DFT results

Calculations on a Ni2As(111) slab (space group Fm-3m, no. 225) (9.3 Å thick film) with DFT-r2SCAN yield an average nearest-neighbor distance of 2.274 Å, a height difference between the highest and lowest nuclei in the film of 6.839 Å and a minimum interatomic distance of 2.237 Å.

With DFT-HSE06, we obtain for a SrCa5Se6(010) slab (space group C2/m, no. 12) (12.6 Å thick film) an average nearest-neighbor distance of 2.901 Å, a height difference between the highest and lowest nuclei in the film of 10.75 Å and a minimum interatomic distance of 2.851 Å.

Calculations on an AuCuIn4(101) slab (space group P4/mmm, no. 123) (14.8 Å thick film) with DFT-r2SCAN yield an average nearest-neighbor distance of 2.741 Å, a height difference between the highest and lowest nuclei in the film of 13.04 Å and a minimum interatomic distance of 2.690 Å.

Calculations on a ZrPt7Si2(100) slab (space group I4/mmm, no. 139) (6.0 Å thick film) with DFT-r2SCAN yield an average nearest-neighbor distance of 2.504 Å, a height difference between the highest and lowest nuclei in the film of 4.018 Å and a minimum interatomic distance of 2.414 Å.

Calculations on a KHfO3(010) slab (space group C2/c, no. 15) (11.4 Å thick film) with DFT-r2SCAN yield an average nearest-neighbor distance of 2.007 Å, a height difference between the highest and lowest nuclei in the film of 10.58 Å and a minimum interatomic distance of 1.527 Å.

Calculations on a Ta4MoCr(110) slab (space group P4/mmm, no. 123) (6.7 Å thick film) with DFT-r2SCAN yield an average nearest-neighbor distance of 2.661 Å, a height difference between the highest and lowest nuclei in the film of 4.497 Å and a minimum interatomic distance of 2.587 Å.

With DFT-r2SCAN, we obtain for the (101) surface of Rb2VF2Br4 (space group I4/mmm) (11.6 Å film) an average nearest-neighbor distance of 2.394 Å, a height difference between the highest and lowest nuclei in the film of 9.032 Å and a minimum interatomic distance of 1.784 Å.

Calculations on a (100) thin film of CeCu2Si2 (~8 Å thick, outermost Ce replaced by Nd) with DFT-PBEsol yield an average nearest-neighbor distance of 2.472 Å, a thickness excluding van der Waals radii of 6.193 Å and a substituent–host nearest-neighbor distance in the film of 3.086 Å.